Crystal & Symmetry & Case & Method & Remark & Computed band gap [eV] \\
\hline
Mn1 Pb4 Se2 Te3 & I4mm & - & DFT (PBEsol) & not the ground state; doubtful: the gap is so narrow that the bands may be crossed or inverted & 0.11 \\
Co2 Mg3 Y2 & Cmmm & applied [100]–[010] shear of +1.2% & hybrid DFT (HSE06) & - & 0.00 \\
Cd1 I1 Sb1 Se2 & C2/m & - & B3PW91 & - & 2.09 \\
Au2 Sn1 U1 & R$\bar{3}$m & [1$\bar{1}$00] axis strained by +2.25%, remaining dimensions unchanged & DFT (PBEsol) & - & 0.00 \\